DFT results

Within r2SCAN on HSE06 geometries, tungsten replacing hafnium ($\mathrm{W_{Hf}}$) in monoclinic hafnium dioxide (charge 0, spin 1, about C1 symmetry, nucleus: O with 1 W at 2.14 Å and 3 Hf at 2.16 to 2.24 Å, 2.14 Å from the atom with the most spin) (remark: in a test radical the isotropic part was over 25% off the all-electron value) is found to have an isotropic ¹⁷O HFCC of -2.76 MHz and a uniaxial hyperfine constant b of the oxygen-17 nucleus (A∥ = a + 2b) of 1.96 MHz.
Carbon replacing oxygen ($\mathrm{C_{O}}$) in α-quartz silicon dioxide (charge 0, spin 1, about C1 symmetry, nucleus: O with 2 Si at 1.61 to 1.62 Å, 2.73 Å from the atom with the most spin) was studied in PBEsol on HSE06 geometries, where its isotropic ¹⁷O HFCC equals -12.1 MHz, its uniaxial hyperfine constant b of the oxygen-17 nucleus (A∥ = a + 2b) equals -2.44 MHz, its C$_Q$(¹⁷O) equals -4.79 MHz and its ∫(ρ↑ − ρ↓) dV over the atom's Voronoi cell equals 0.040 electrons.
Within DD-PBE0 on HSE06 geometries, an oxygen self-interstitial neighboring hydrogen at an interstitial site ($\mathrm{O_{i}}$–$\mathrm{H_{i}}$) in α-aluminium oxide (R$\bar{3}$c) (charge 0, spin 1/2, about C1 symmetry, nucleus: O with 2 Al at 1.80 to 1.89 Å and 1 O at 1.86 Å, part of the defect and with the most spin) (remark: this charge is never the stable one) is found to have an isotropic ¹⁷O HFCC of -71.5 MHz, a uniaxial hyperfine constant b of the oxygen-17 nucleus (A∥ = a + 2b) of -106 MHz, a C$_Q$(¹⁷O) of -8.57 MHz and a ∫(ρ↑ − ρ↓) dV over the atom's Voronoi cell of 0.612 electrons.